{"compound": "WC-type niobium nitride", "space_group": "P-6m2, hexagonal", "system": "ε_[11-20] = -3%, uniaxial", "method": "vdW-DF3-opt2", "N(E) within ~0.2 eV of EF [states/eV per atom]": 0.102, "strain energy [meV atom⁻¹]": 16.88, "σ (uniaxial, tension positive) [GPa]": -16.98}